We ran hybrid DFT (HSE06) on Na2Te4O9 in P-1, #2 and found that its calculated E_g is 4.44 eV.
We ran r2SCAN+rVV10 on LiRhTe2 in P-3m1 and found that its mean atomic volume is 21.4 Å³/atom.
When Sr2CaTi3O9 (strontium calcium titanium oxide) in P4/mmm, #123 (carriers: electrons) is calculated with hybrid DFT (HSE06), the smallest principal electron effective mass (HSE06) is 0.65 mₑ, the largest principal electron effective mass (HSE06) is 0.70 mₑ, the assured m*_DOS,e (HSE06) is 1.65 mₑ, the HSE06 Fermi surface complexity factor for electrons is 3.9, the assured electron Fermi-surface complexity factor N_v*K* at the HSE06 level is 3.9 and the HSE06 minimum direct CB1–CB2 splitting near the CBM is 0.00 eV.
We ran hybrid DFT (HSE06) on Cu4SnP10 in R3m and found that its calculated smallest direct gap is 1.45 eV and its calculated fundamental gap including spin–orbit effects is 0.95 eV.
We ran r2SCANh on Be16Si15CAs32 in I-4, #82 and found that its ΔH_f is -0.26 eV per atom.
When Ba4GeP4 in P-43n, #218 is calculated with r2SCAN+rVV10, the compression modulus is 45 GPa.
We ran DFT (r2SCAN) on Zr15GeO32 in P1, #1 and found that its density ρ is 5.76 g/cm³, its ΔE vs. competing phases is 26 meV per atom and its cohesion energy is 7.35 eV per atom.
When GaTaO3 (gallium tantalum oxide) in C2/m, #12 is calculated with HSEsol, the mean atomic volume is 16.7 Å³/atom.
When Li4Hf3S8 (lithium hafnium sulfide) in R-3m, #166 is calculated with r2SCAN+rVV10, the density ρ is 4.91 g/cm³, the ΔE vs. competing phases is 75 meV per atom and the cohesion energy is 5.10 eV per atom.
When Y3InTe6 (yttrium indium telluride) in Pnnm, #58 is calculated with DFT (r2SCAN), the mean atomic volume is 30.6 Å³/atom.
We ran r2SCAN+U on Ni2Mo3O8 (nickel molybdenum oxide) in P63mc, #186 and found that its compression modulus is 193 GPa.
When BiInS2 in R-3m is calculated with DFT (r2SCAN), the compression modulus is 40 GPa.